Crystal  Space group  Functional  Volume [Å³/atom]
BSi2As  I-42d  GGA-PBEsol  16